crystal	symmetry	functional	result
UAs	Pm-3m	r2SCAN	ħω_p (intraband, unscreened) 1.55 eV; lowest bulk plasmon energy 15.95 eV; solar absorptance at zero transmittance 51 %; VLT (10 nm film) 25 %; mean imaginary dielectric constant ε₂ due to interband transitions at wavelengths of 800 to 2500 nm 23
Na2Sc2NpS6	C2/m, monoclinic	r2SCAN	energy offset ΔE to the next same-spin valence band 0.00 eV
ScRuSn	Cmcm, orthorhombic	r2SCAN	calculated energy gap 0.00 eV
Ba2Sr3Sn4	P21/c, monoclinic	r2SCAN	formation enthalpy -0.78 eV/atom